Calculated properties

Task: estimate the SOGGA11 result for TiVCrN3 (#156) (remark: not the ground state).
Answer: D(E) averaged from about 0.2 eV below to about 0.2 eV above EF 0.611 states/eV per atom, spin polarisation near the Fermi level 5.19 % and highest spin magnetic moment among all atomic sites 2.164 μB